Calculations on a nanosheet of 2H-WSSe (2L) with vdW-DF-cx (remark: doubtful) yield an electron affinity of 3.54 eV.

With PBE0@PBE, we obtain for the (001) surface of keatite (SiO2) in P43212 (4.6 Å film) an electron affinity of 3.90 eV. When SiO2 (amorphous) is measured, the electron affinity is 0.9 eV (300 K, approximate).

Calculations on the trigonal InBPSb(11-20) surface in P3m1 (slab thickness = 5.9 Å) with HSE06@PBE yield an electron affinity of 4.41 eV.

With DFT (PBEsol), we obtain for the monoclinic In₃AlGa₂P₃As₃(0 1 0) surface in Cm (slab thickness = 12.2 Å) an electron affinity of 4.08 eV.

Calculations on the β-Ge₃N₄(0001) surface in P6₃/m (slab thickness = 7.8 Å) with DFT (PBEsol) yield an electron affinity of 5.37 eV.

Calculations on the monoclinic K₄NaCl₅(1 0 0) surface in C2/m (slab thickness = 6.4 Å) with DFT-LDA yield an electron affinity of 1.55 eV.

With PW91, we obtain for the trigonal InGa₅P₃As₃(10-10) surface in P31m (slab thickness = 12.0 Å) an electron affinity of 3.94 eV.

With WC, we obtain for the CuPt-ordered Ga₂PAs(11-20) surface in R3m (slab thickness = 4.0 Å) an electron affinity of 3.67 eV.

Calculations on the (001) surface of TiO2-II in Pbcn (12.2 Å film) with DFT (PBE) yield an electron affinity of 4.38 eV. Experimentally, TiO2 (phase not stated) has an electron affinity of 3.9 eV.

With DFT (PBEsol), we obtain for the (11-20) surface of InF3 in R-3c (10.8 Å film) an electron affinity of 6.64 eV.

With DFT (PBEsol), we obtain for the (010) surface of SnGeSi4 in Cm (4.0 Å film, hydrogen-capped) an electron affinity of 3.04 eV.

Calculations on a nanosheet of 1T-HfSe₂ in P-3m1 (2L) with MS2 yield an electron affinity of 5.12 eV.